An In atom (neighbours O at 2.06, 2.09, 2.11 and 2.12 Å; nearest metal Ga at 3.12 Å; 2.24 Å from the defect) at an O vacancy (charge +1; the missing O was bonded to 3 In; nearest metals In at 2.0 Å, In at 2.2 Å, In at 2.3 Å, Ga at 3.3 Å and Ga at 3.7 Å) in underdense amorphous InGaZnO4 of density 4.75 g/cm³ was studied in LAK on r2SCAN geometries (remark: a learned potential made the glass; this form is never the stable one in HSE06), where its net s spin on the atom (in its PAW sphere) equals 0.013 electrons, its net p spin on the atom (in its PAW sphere) equals 0.009 electrons and its net d spin on the atom (in its PAW sphere) equals 0.006 electrons.